DFT results

Formula, Symmetry, System, Functional, Remark, "Initial-state term of ΔE_B(Y 3d) (reference: Y on the Sn site, defect charge +1) [eV]"
α-SnO, P4/nmm, "Y on Sn's site next to a vacancy of Sn, charge -1, atom: Y with 5 O at 2.18 to 2.28 Å, part of the defect", r2SCAN ΔSCF, "such values missed their lab check, which had only other elements", -1.00